Calculations on monoclinic Tl$_{2}$HgPdCl$_{6}$ (thallium mercury palladium chloride) (C2/m, #12) with r2SCAN+rVV10 yield a number of electrons in occupied 6s states per Tl atom of 2.0, a VBM-referenced center of mass of the occupied Tl 6s partial DOS of -3.42 eV, a number of electrons in occupied 6p states per Tl atom of 0.7, a number of electrons in occupied 5d states per Hg atom of 9.9, a VBM-referenced center of mass of the occupied Hg 5d partial DOS of -6.46 eV and a number of electrons in occupied 4d states per Pd atom of 8.8.

With r2SCAN, we obtain for Ac2SeO6 (Fm-3m) a number of electrons in occupied 2p states per O atom of 4.7 and a VBM-referenced center of mass of the occupied O 2p partial DOS of -1.86 eV.

Calculations on Ce3B2N4 (Immm) with r2SCAN yield a number of electrons in occupied 2p states per N atom of 3.9 and a band center ε_2p − E$_{F}$ of occupied N states of -4.27 eV.

Calculations on rhombohedral MgNiCo$_{3}$O$_{8}$ (magnesium nickel cobalt oxide) (R-3m, #166) with r2SCAN+U yield a number of electrons in occupied 3d states per Ni atom of 8.2, a VBM-referenced center of mass of the occupied Ni 3d partial DOS of -2.46 eV, a number of electrons in occupied 3d states per Co atom of 6.9, a VBM-referenced center of mass of the occupied Co 3d partial DOS of -3.78 eV, a number of electrons in occupied 2p states per O atom of 5.0 and a VBM-referenced center of mass of the occupied O 2p partial DOS of -3.34 eV.

With r2SCAN, we obtain for rhombohedral Hf-Co-Pd compound Hf$_{3}$Co$_{8}$Pd (R3m, #160) a number of electrons in occupied 5d states per Hf atom of 3.2, a band center ε_5d − E$_{F}$ of occupied Hf states of -2.84 eV, a number of electrons in occupied 3d states per Co atom of 7.8, a band center ε_3d − E$_{F}$ of occupied Co states of -2.66 eV, a number of electrons in occupied 4d states per Pd atom of 9.3 and a band center ε_4d − E$_{F}$ of occupied Pd states of -3.45 eV.

With r2SCAN, we obtain for Ti4V2Al3C3 (C2/c) a number of electrons in occupied 2p states per C atom of 3.3 and a band center ε_2p − E$_{F}$ of occupied C states of -3.83 eV.

With r2SCAN, we obtain for tetragonal La$_{2}$MgPd$_{4}$Sb$_{3}$ (lanthanum magnesium palladium antimonide) (P-4m2, #115) a number of electrons in occupied 5d states per La atom of 2.2, a band center ε_5d − E$_{F}$ of occupied La states of -2.30 eV, a number of electrons in occupied 4f states per La atom of 0.2, a band center ε_4f − E$_{F}$ of occupied La states of -1.81 eV, a number of electrons in occupied 4d states per Pd atom of 9.4 and a band center ε_4d − E$_{F}$ of occupied Pd states of -3.37 eV.

With r2SCAN, we obtain for Nb6SbTe (Pm-3) a number of electrons in occupied 5s states per Te atom of 1.5, a band center ε_5s − E$_{F}$ of occupied Te states of -13.62 eV, a number of electrons in occupied 5p states per Te atom of 3.9 and a band center ε_5p − E$_{F}$ of occupied Te states of -5.83 eV.

Calculations on CrSn2V3(PO4)6 (P1) with r2SCAN+U yield a number of electrons in occupied 3d states per V atom of 2.9, a VBM-referenced center of mass of the occupied V 3d partial DOS of -3.72 eV, a number of electrons in occupied 3p states per P atom of 1.0, a VBM-referenced center of mass of the occupied P 3p partial DOS of -6.80 eV, a number of electrons in occupied 2p states per O atom of 5.0 and a VBM-referenced center of mass of the occupied O 2p partial DOS of -4.62 eV.

Calculations on tetragonal BaZn$_{2}$GaGe (barium zinc gallium germanide) (I4mm, #107) with r2SCAN yield a number of electrons in occupied 4p states per Ga atom of 3.1, a band center ε_4p − E$_{F}$ of occupied Ga states of -2.41 eV, a number of electrons in occupied 4s states per Ge atom of 1.6, a band center ε_4s − E$_{F}$ of occupied Ge states of -8.35 eV, a number of electrons in occupied 4p states per Ge atom of 3.8 and a band center ε_4p − E$_{F}$ of occupied Ge states of -2.46 eV.

Calculations on monoclinic SrAgMnTe$_{3}$ (strontium silver manganese telluride) (P2$_{1}$/m, #11) with r2SCAN+rVV10 yield a number of electrons in occupied 5p states per Te atom of 4.9 and a band center ε_5p − E$_{F}$ of occupied Te states of -2.55 eV.

Calculations on Rb4BaPu3O12 (R-3) with r2SCAN+U yield a number of electrons in occupied 4p states per Rb atom of 5.9, a VBM-referenced center of mass of the occupied Rb 4p partial DOS of -9.81 eV, a number of electrons in occupied 5p states per Ba atom of 5.8, a VBM-referenced center of mass of the occupied Ba 5p partial DOS of -11.23 eV, a number of electrons in occupied 6d states per Pu atom of 1.7 and a VBM-referenced center of mass of the occupied Pu 6d partial DOS of -3.56 eV.